Computed values

With r2SCAN+rVV10, we obtain for HfCl4 adsorbed on a full inhibitor layer of butanal (bound by butanal → C4H7O* + ½ H2; 3.8 per nm²), less one molecule per cell, on clean Ru(0001) surface (1.57 nm² cell) (remark: the inhibitors move aside, over an unknown barrier) a shortest distance from the molecule's Cl to the surface's Ru of 2.43 Å, a shortest distance from the molecule's Hf to the surface's Ru of 2.78 Å, a nearest-neighbor distance from the molecule's Hf to inhibitor O of 2.04 Å, a vertical distance of the precursor's Hf above the undisturbed layer's highest heavy atom of -1.9 Å and a net molecular charge in the adsorbed state (Bader partitioning) of -0.16 e.